DFT results

When a sheet of In5GaSe3S3 (space group Cm) (2 layers) is calculated with r2SCAN+D3(BJ)-ATM (remark: doubtful), the electron affinity is 4.4 eV.
We ran PBEsol on Pd20AgAu3 (space group I4/mmm) and found that its density of states within about 0.4 eV of the Fermi level is 1.449 states/eV per atom, its highest zone-centre vibration of the computed cell is 227.6 cm⁻¹ and its energy of mixing from Pd5Au and Pd5Ag in the P4/mmm structure is -2.715 meV/atom.
We ran PET-OMAD-S (machine-learned potential) on Ag5Se2S (space group Imm2) (remark: without LO-TO splitting) and found that its highest zone-center phonon frequency is 244 cm-1.
We ran r2SCAN+D3(BJ) on P substituting for Te (site 3 of 3) in Hf2TiSe3Te3 (space group P3m1) (1 in 12) and found that its lattice constant a is 3.777 Å, its lattice constant c is 19.40 Å, its mean distance from the doped site to its 3 nearest neighbours is 2.404 Å and its change in volume per atom is -0.892 %.
We ran r2SCAN on a neutral Zr-on-Sc antisite in Sc6ZrS8 (space group Fm-3m) (30-atom supercell) and found that its density of states within about 0.4 eV of the Fermi level is 0.488 states/eV per atom.
When Rb3RhH6 (space group Fm-3m) is calculated with optB86b-vdW, the mean electron effective mass is 0.54 m_e.
We ran PBEsol on a neutral P-on-Ga antisite (next to 2 As and 2 Sb) in Ga6PAs2Sb3 (space group Cm) (36-atom supercell, referenced to the pure elements) (remark: doubtful) and found that its formation energy is 1.8 eV.
We ran PBEsol+DMFT on RuPt5 (space group P4/mmm) and found that its largest lasting moment of a d shell in the paramagnet is 0.276 μB, its largest instantaneous moment of a d shell is 1.614 μB and its mass enhancement of the quasiparticles is 1.070.
When the (001) surface of LaPdIn2 (space group Cmcm) (18.7 Å film) is calculated with mBEEF, the density of states within about 0.2 eV of the Fermi level is 0.570 states/eV per atom.
When Eu2H3Cl (space group P-3m1) is calculated with LDA (VWN), the largest spin moment on one atom is 6.803 μB.
When P substituting for N (site 2 of 2) in LiCaGaN2 (space group P21/c) (1 in 16) is calculated with r2SCAN+D4, the substitution energy is 1.6 eV.
When Ti5As2S (space group Pbam) is calculated with r2SCAN, the lattice constant a is 6.897 Å, the lattice constant b is 10.12 Å and the lattice constant c is 3.585 Å.
When NbCoGe (100) (space group Pnma) (9.4-Å-thick slab) is calculated with HSE03 (remark: doubtful: it includes the strain energy of another functional's geometry), the surface energy is 2.8 J/m2.
We ran PBEsol on Si on the As site in La2Pd2PAsO2 (space group P4mm) (1-in-4 replacement) and found that its substitution energy is 0.0 eV.
We ran HSEsol+SOC on a (101) film of Sr2Sb2Te (approximately 12 Å thick, indexed in the ordered unit cell, with Nb on the outermost Sb sites) (remark: doubtful: this k-mesh is coarse for a metal) and found that its work function is 2.6 eV.
We ran HSE06 on Y2Pt9Sb (space group P4/mmm) and found that its density of states within about 0.4 eV of the Fermi level is 0.375 states/eV per atom.